We ran optB88-vdW//rev-vdW-DF2 on the reaction HCl* → Cl* + H* on Ni-terminated δ-Ni2Si(100) (axes b < a < c) precovered with 5.7 Cl per nm² (1.05 nm² cell) (remark: the same calculation in rev-vdW-DF2 missed its lab check on clean surfaces' barriers; the clean surface's value is doubtful) and found that its energy of the transition state less that on the clean surface, both relative to the gas is 0.04 eV.
We ran r2SCAN+rVV10//rev-vdW-DF2 on bond scission in MoCl3* yielding MoCl2* + Cl* on Si-terminated Mo3Si(110) after adsorption of an additional 17.7 Si atoms nm⁻² (1.35 nm² cell) (remark: the same calculation in rev-vdW-DF2 missed its lab check on clean surfaces' barriers; the surface itself rearranges; an adsorbed state may be short-lived; the search may have missed a lower arrangement of the layer) and found that its activation barrier from the adsorbed reactant is 0.26 eV and its reverse activation barrier from the separately adsorbed products is 0.87 eV.
When vacancy-mediated magnesium diffusion in NTa (P-62m) (on Ta's site, paired with a vacancy of Ta) is calculated with optB86b-vdW on r2SCAN geometries (remark: not checked against measurements; activation energies built on it missed their lab check), the migration barrier (within the (001) plane) is 3.91 eV, the upper bound on the migration barrier (in all three dimensions) is 4.11 eV and the top of the highest hop in which the guest moves (above the lowest guest-vacancy pair) is 1.57 eV.
We ran r2SCAN+rVV10 on layered hexagonal (held flat) Zn0.67Mg0.33O with La on 8.33% of the cation sites and compensating vacancies on 4.17% of the cation sites (stress-free, one quasi-random Zn26Mg16La4O48 cell) (remark: not checked against measurements) and found that its energy relative to the wurtzite phase is 72.6 meV per formula unit.
We ran hybrid DFT (HSE06) on a V_O complex with 2 N replacing 2 neighboring O, near the a-HfO2/a-SiO2 interface (0.3 Å into the amorphous HfO2 from interface 1) (remark: one site in one model) and found that its net spin moment (charge state -2) is 0.00 μB.
When the band of the symmetric C-H stretch of CH3 bonded to Si (3 modes per cell) at the reacting site before the step O-SiMe3* + SiH2Cl2 → O-SiH2Cl* + SiMe3Cl (earlier: SiMe3(NMe2) binds at O-H and loses NMe2 as HNMe2) on α-cristobalite SiO2(101) with a single-silanol density of 4.9 nm⁻² (1.6 nm² cell) is calculated with DFT (PBEsol) (remark: such values missed their lab check in r2SCAN+rVV10), the harmonic wavenumber (intensity-weighted mean) is 2945 cm-1.
When the aqueous-phase attack of the H2PO4⁻ ion that cleaves the Si–N bond of Si(NH2)(OH)2-NHSiH3 (a cluster representing silicon nitride) (3 further explicit waters, etchant at 1 mol/L, associative path) is calculated with LC-ωPBE-D3(BJ)/SMD//B3LYP-D4 (remark: this method missed its lab check), the Gibbs energy of the reactant complex relative to the separated reactants (25 °C) is -1.0 kJ/mol, the Gibbs energy of the first transition state relative to the separated reactants (Si-O forms, 25 °C) is 20.0 kJ/mol, the Gibbs energy of the first intermediate relative to the separated reactants (adduct, 25 °C) is -34.3 kJ/mol, the Gibbs energy of the second transition state relative to the separated reactants (H transfer, 25 °C) is -2.3 kJ/mol, the Gibbs energy of the second intermediate relative to the separated reactants (adduct, 25 °C) is -10.6 kJ/mol and the Gibbs energy of the third transition state relative to the separated reactants (Si-N breaks, 25 °C) is 7.0 kJ/mol.
When Br-adsorbed Al(100) (θ = 0.8 Br/nm², initially adsorbate-free surface) (1.27 nm² cell) is calculated with r2SCAN+rVV10 (remark: from a provisional projection), the mean Br-Al ICOHP (added Br bonded to 2 Al) is -3.36 eV and the mean Br-Al bond order ICOBI (added Br bonded to 2 Al) is 0.48.